Calculated properties

LiLuPdGe in F-43m by GGA-PBEsol → theoretical E_gap 0.46 eV
ordered Hf0.5Ti0.5SiC2 in P3m1 by r2SCAN meta-GGA → electron effective mass m* 0.63 m_e
Cu2HgTiS4 in I-42m, uniaxial [100] strain of +1.5% by SevenNet-l3i5 (machine-learned potential) → V/N 20.7 Å^3/atom
Zr2AuNiCu2In2 in P-4m2 by HSE12s+SOC → theoretical E_gap 0.00 eV
Y5CoAg4 in P4/mmm by HSE06 hybrid DFT → near-Fermi-level density of states (DOS, window half-width ≈ 0.2 eV) 0.558 states/eV per atom, degree of spin polarisation around EF 2.98 %, largest atomic spin magnetic moment 1.776 Bohr magnetons
ordered CdSn0.5Ge0.5P2 in Ama2, keeping the Cd2SnGeAs4 lattice by r2SCAN meta-GGA → average nearest-neighbor distance 2.489 angstrom, ⟨d⟩ from the P site to its 4 NNs 2.607 angstrom
MgAsF5 in Immm by GGA-PBEsol (remark: doubtful) → theoretical lowest direct bandgap 2.900 eV
Y2WMoSi2C in Cm, uniaxial [001] strain of -1% by SOGGA11 → near-Fermi-level density of states (DOS, window half-width ≈ 0.2 eV) 0.284 states/eV per atom, strain energy Es 0.993 meV atom⁻¹, uniaxial stress σ (positive in tension) -1.592 GPa